LiNbO12Sr4Ta2 (space group I4/mmm) by MACE-MPA-0 (machine-learned potential) => heat of formation -3.01 eV atom⁻¹
Al5GaP6Si6 (space group Cm) by r²SCAN => heat of formation -0.42 eV atom⁻¹
Al5CoNiTi4 (space group Pm) by PBEsol => heat of formation -0.44 eV atom⁻¹
ordered CdAs0.75P1.25 (space group P1) by SevenNet-l3i5 (machine-learned potential) => heat of formation -0.10 eV atom⁻¹
GeO8SiTaY (space group I-4m2) by LDA (remark: doubtful: it includes the strain energy of another functional's geometry) => heat of formation -3.00 eV atom⁻¹
Y3Cu4Zn2 (space group C2/m) by BEEF-vdW (remark: doubtful: it includes the strain energy of another functional's geometry) => heat of formation -0.29 eV atom⁻¹
Au5Ba2Sb3 (space group P-4m2) by PBEsol => heat of formation -0.43 eV atom⁻¹
ordered In3Se0.75S0.25 (space group R-3m) by PET-OMat-S (machine-learned potential) => heat of formation -0.20 eV atom⁻¹
Rb3Tl3Cl2Br4 (space group Cm) by MS1 (remark: doubtful: it includes the strain energy of another functional's geometry) => heat of formation -1.46 eV atom⁻¹
Al3Ce2Ni2Si5 (space group Cm) by r²SCAN => heat of formation -0.49 eV atom⁻¹
AlLaO8Ta2 (space group Cm) by MACE-MPA-0+D3(BJ) (machine-learned potential) => heat of formation -3.20 eV atom⁻¹
F2O6P2Sn (space group P-3) by r²SCAN (remark: doubtful: it includes the strain energy of another functional's geometry) => heat of formation -2.43 eV atom⁻¹
CaNiP2Pd (space group I-4m2) by HSE06 (remark: doubtful: it includes the strain energy of another functional's geometry) => heat of formation -0.89 eV atom⁻¹
CaRb2Se4Sn2 (space group C2/m) by PBEsol => heat of formation -1.05 eV atom⁻¹
Al2GaHf2W (space group C2/m) by HSE06 => heat of formation -0.40 eV atom⁻¹
Al4CoIr2 (space group R-3m) by PBEsol => heat of formation -0.73 eV atom⁻¹
Cl2Ni3O10Se4 (space group C2/m) by r2SCAN+rVV10 (remark: not the ground state) => heat of formation -0.98 eV atom⁻¹
Ga3Mg3NiPd2 (space group P-62m) by r2SCAN-L => heat of formation -0.46 eV atom⁻¹
lithium sodium carbonate (space group P63/mmc) by r²SCAN => heat of formation -1.80 eV atom⁻¹
CoGe2Nb2Pt (space group Pmc21) by r²SCAN => heat of formation -0.52 eV atom⁻¹
Ni3Pt5 (space group P4/mmm) by PET-OMat-S (machine-learned potential) => heat of formation -0.08 eV atom⁻¹
HfPdZn2 (space group F-43m) by r²SCAN => heat of formation -0.44 eV atom⁻¹
Co3FeNi8 (space group P-31m) by MACE-MPA-0 (machine-learned potential) => heat of formation -0.01 eV atom⁻¹
AuCoCu4Sn6 (space group P-3m1) by MACE-MPA-0 (machine-learned potential) => heat of formation -0.05 eV atom⁻¹